Calculated properties

scacchite (manganous chloride) by DFT (LDA) (remark: not the ground state) -> mean atomic volume 20.7 Å³/atom
intermetallic Mn3Co3Ga2 in R-3m, +1.2% biaxial strain in the (0001) plane by MACE-MPA-0 (machine-learned potential) -> mean atomic volume 12.7 Å³/atom